{"compound": "gaseous ZnCl(dmp)⁻", "system": "doublet, anion of: chloro(3-dimethylaminopropyl)zinc", "method": "ωB97X-D3(BJ)", "remark": "the ion is at best metastable", "zero-point vibrational energy [eV]": 4.578}